DFT results

HfO2, Ni migration by the interstitial mechanism, polar orthorhombic, charge 0 by DFT-HSE06 (remark: this method missed its lab check) → activation energy for migration along [0 0 1] 0.93 eV
wurtzite GaSb (space group P63mc), Sb vacancy, in the growth that favours it most by r²SCAN+rVV10 with HSE06 band edges → defect formation energy of the +1 charge state for E_F at the valence band edge 2.71 eV, defect formation energy of the 0 charge state for E_F at the valence band edge 2.61 eV, defect formation energy of the -1 charge state for E_F at the valence band edge 2.63 eV, defect formation energy of the -2 charge state for E_F at the valence band edge 2.72 eV, defect formation energy of the -3 charge state for E_F at the valence band edge 2.92 eV
titanium zinc oxide Ti3Zn2O (space group P4132, no. 213), (100)-oriented surface, terminated by Ti over Zn by DFT-r2SCAN → outward relaxation of surface Ti atoms relative to the slab center -0.11 Å
Ca-Ag compound CaAg2 (space group Imma, no. 74), (011)-oriented surface, terminated by Ag over CaAg by DFT-r2SCAN → outward relaxation of surface Ag atoms relative to the slab center -0.22 Å
Sr13Si14O (space group C2/m, no. 12), (001)-oriented surface, terminated by SrO over Si and, on the other side, terminated by Si over 2 Sr by DFT-r2SCAN → γ_avg 0.75 J m-2, half the trace of the mean surface stress tensor (tensile positive) 0.9 N/m
NaCdSb (space group Pnma), (101) surface, ending in NaSb over Na by r²SCAN+rVV10 → surface formation energy 0.5 J m-2
HgZn3Se4 (space group Pmn21), Zn vacancy, site 2a at 0 0.83 0.49 by r²SCAN+rVV10 with HSE06 band edges → E_ZPL (electron capture, initial charge 0) 0.88 eV, reorganisation energy λ for electron capture by a centre of charge 0 1.38 eV, average vibrational quantum for electron capture by a centre of charge 0 14 meV, S (Huang–Rhys, lower bound) for e⁻ capture at q = 0 101.9, classical energy barrier to non-radiative electron capture by the defect in charge state 0 0.04 eV
gallium vanadium oxide GaVO4 (space group C2/m, no. 12) by DFT-r2SCAN → formation enthalpy -2.3 eV per atom
GeSb4S7 (space group P21/m, no. 11), point defect Sb_{i}, in the growth limit that most favours this defect by r²SCAN+rVV10 with HSE06 band edges (remark: further charges may be stable) → defect formation energy of the -3 charge state for E_F at the valence band edge 6.20 eV
Sr-Ag-Al compound SrAg2Al5 (space group Immm, no. 71), (011)-oriented surface, terminated by Sr over Al and, on the other side, terminated by Al over Ag by DFT-r2SCAN → γ_avg 1.08 J m-2, half the trace of the mean surface stress tensor (tensile positive) 1.1 N/m
quartz-type BAsO4 (space group P3121), N on O's site, site 6c at 0.13 0.72 0.29 by r²SCAN with HSE06 band edges → number of unpaired electrons in the +1 charge state 2, number of unpaired electrons in the 0 charge state 1, number of unpaired electrons in the -1 charge state 0.00
copper mercury gallium telluride CuHg2GaTe4 (space group I-42m, no. 121), (101)-oriented surface, terminated by half a layer of Cu over Te by r²SCAN+rVV10 → outward relaxation of surface Cu atoms relative to the slab center -1.21 Å